DFT results

With optB88-vdW//rev-vdW-DF2, we obtain for the dissociation of adsorbed HfHCl into adsorbed HfCl and H on the Hf/N-terminated HfN(100) surface (remark: the same calculation in rev-vdW-DF2 missed its lab check) an activation energy from the adsorbed reactant of 1.38 eV.
Calculations on H transfer from EtCp* to the Mo(110) surface to form cyclo[C(CH2CH2)CHCHCHCH]* and H* with r2SCAN+rVV10//rev-vdW-DF2 (remark: the same calculation in rev-vdW-DF2 missed its lab check) yield an activation energy from the adsorbed reactant of 0.68 eV.
With RPBE//rev-vdW-DF2, we obtain for the reaction CNH* → CN* + H* on Si-terminated Mo5Si3(110) an activation energy from the adsorbed reactant of 0.74 eV.
Calculations on C2 dissociation (C2* → 2 C*) on the Al termination of Al3Ti(110) with RPBE//rev-vdW-DF2 (remark: the saddle has no imaginary mode on a rigid slab) yield an activation energy from the adsorbed reactant of 1.49 eV.
Calculations on CHCO(ads) → CH(ads) + CO(ads) on W(110) with r2SCAN+rVV10//rev-vdW-DF2 (remark: the same calculation in rev-vdW-DF2 missed its lab check) yield an activation energy from the adsorbed reactant of 0.83 eV.
With r2SCAN+rVV10//rev-vdW-DF2, we obtain for the reaction SiBrN(CH3)2* → SiN(CH3)2* + Br* on Si-terminated tetragonal MoSi2(112) (remark: the same calculation in rev-vdW-DF2 missed its lab check) an activation energy from the adsorbed reactant of 0.37 eV.
Calculations on the reaction acac* → CH3C(O)CHC(CH2)O* + H* on Pt(111) (acac: acetylacetonate) with optB88-vdW//rev-vdW-DF2 (remark: the same calculation in rev-vdW-DF2 missed its lab check) yield an activation energy from the adsorbed reactant of 0.82 eV.
With RPBE//rev-vdW-DF2, we obtain for the reaction SiI2CH2CHCH2* → CH2CHCH2* + SiI2* on Si-terminated CoSi2(111) an activation energy from the adsorbed reactant of 0.44 eV.
With optB88-vdW//rev-vdW-DF2, we obtain for the splitting of adsorbed Ta(NH2)F3 into adsorbed Ta(NH2)F2 and one fluorine adatom on the nitrogen-terminated (10-11) plane of epsilon-phase TaN (remark: the same calculation in rev-vdW-DF2 missed its lab check) an activation energy from the adsorbed reactant of 0.62 eV.
Calculations on the dissociation step *cyclo[CH(SiH3)CHCHCHCH] → *C5H5 + *SiH3 on TiSi(210) (Si-terminated, axes b < c < a) with RPBE//rev-vdW-DF2 yield an activation energy from the adsorbed reactant of 0.38 eV and a TS energy vs. gas-phase reactant of 0.04 eV.
Calculations on CNC(CH2)NC(a) → CH2CNC(a) + CN(a) on nitrogen-precovered ruthenium (0001) at 3.9 N nm⁻² (1.02 nm² cell) with rev-vdW-DF2 (remark: this method missed its lab check on clean surfaces' barriers; the layer rearranges into a higher form than its reference, and a lower one may exist; the search may have missed a lower arrangement of the layer) yield an activation energy from the adsorbed reactant of 1.10 eV, an activation energy of the reverse reaction from the separately adsorbed products of 0.86 eV and an ETS(covered) − ETS(clean), both relative to the gas phase of 1.14 eV.
With rev-vdW-DF2, we obtain for the decomposition of adsorbed cyclic CH(O)CHCHCHCH to adsorbed cyclopentadienyl and adsorbed atomic oxygen on the (0001) surface of cobalt (remark: this method missed its lab check) an activation energy from the adsorbed reactant of 0.38 eV.